First-principles data

According to PBEsol, Lu4 N2 S1 Se1 Te1 [Cm] has an enthalpy of formation of -1.74 eV per atom.
At the r²SCAN level, Al2 Pt1 Rh1 [Pmmm] shows a density of 10.58 g/cm^3, an average nearest-neighbor distance of 2.616 Å, an a of 2.922 Å, a b-axis lattice constant of 3.289 Å, a c of 5.746 Å and a Rh-site bond length averaged over the 12 nearest neighbours of 2.702 Å.